Calculated properties

Task: estimate the r2SCAN result for Au incorporated on the Pd sublattice in RhPdBaGe2 in #119 (1-in-5 replacement).
Answer: substitution energy 1.00 eV

Task: estimate the MACE-MPA-0 (machine-learned potential) result for Zn incorporated on the Al sublattice (12-fold site) in Al4CuPdY2 in #38 (1-in-16 replacement).
Answer: substitution energy 0.26 eV